Simulation summary

c-In2O3, lanthanum-on-indium substitution (LaIn), In position of site symmetry C2, defect charge +2 / PBEsol (partly with r2SCAN force constants) + T-matrix (remark: not checked against measurements; the defect's scattering is probably a little low; a charged defect's resonance can depend on the cell's size; rough, as an atom is too loosely held to be harmonic) / frequency of the lowest phonon-scattering resonance, sharp or broad, determined from scattering phase shifts: 1.4 THz